Simulation summary

## Ru6Pt6CuNi3 in Fmm2, with the lattice vectors of Ru6Co6CuNi3
DFT (LDA) results
density of states within about 0.4 eV of the Fermi energy: 1.124 states/eV per atom

## W2O5 in C2/c
BLYP results
density of states within about 0.4 eV of the Fermi energy: 0.370 states/eV per atom

## Pd12In3Sn in P4/mmm, with the lattice vectors of Ag12In3Sn
DFT-PBEsol results
density of states within about 0.4 eV of the Fermi energy: 0.843 states/eV per atom

## BaTiRuO6 in P-31m, pressure: 3 GPa
DFT-r2SCAN results
density of states within about 0.4 eV of the Fermi energy: 0.722 states/eV per atom

## V3As2 in P4/m
DFT-PBEsol results
density of states within about 0.4 eV of the Fermi energy: 0.821 states/eV per atom
spin polarization near the Fermi level: 9.86 %
largest atomic spin magnetic moment: 0.959 Bohr magnetons

## In2GaAs3 in C2/m, pressure: 4 GPa
DFT-PBEsol results
density of states within about 0.4 eV of the Fermi energy: 0.292 states/eV per atom

## Mn3NbZn8 in P3m1
DFT (LDA) results
density of states within about 0.4 eV of the Fermi energy: 0.608 states/eV per atom
spin polarization near the Fermi level: -41.31 %

## ZnSnS2 in Pmmm
DFT-PBEsol results
density of states within about 0.4 eV of the Fermi energy: 0.140 states/eV per atom

## Y3PS2 in C2/c
vdW-DF2 results
density of states within about 0.4 eV of the Fermi energy: 0.382 states/eV per atom

## BaNb3O8 in C2/m
DFT-PBEsol results
density of states within about 0.4 eV of the Fermi energy: 0.429 states/eV per atom

## Pd2PtNi9 in P4/mmm
v2-sregTM results
density of states within about 0.4 eV of the Fermi energy: 1.251 states/eV per atom
spin polarization near the Fermi level: -67.97 %
largest atomic spin magnetic moment: 0.777 Bohr magnetons

## Cu9AuSn2 in P4/mmm
BLYP results
density of states within about 0.4 eV of the Fermi energy: 0.289 states/eV per atom

## Ir3Ge7-type Mo3Sb7
DFT (LDA) results
density of states within about 0.4 eV of the Fermi energy: 0.834 states/eV per atom

## Cd2Ga2Sn3 in P-1, P-1 chemical order, 50% hetero-pairs
PBEsol+D3 results
density of states within about 0.4 eV of the Fermi energy: 0.433 states/eV per atom

## Ta2VSnSe8 in P3m1, -1% strain applied along the [11-20] axis
BEEF-vdW results
density of states within about 0.4 eV of the Fermi energy: 0.482 states/eV per atom
spin polarization near the Fermi level: 32.85 %
largest atomic spin magnetic moment: 1.303 Bohr magnetons

## BaSrMg5Cd5 in Pmmm
AM05 results
density of states within about 0.4 eV of the Fermi energy: 0.506 states/eV per atom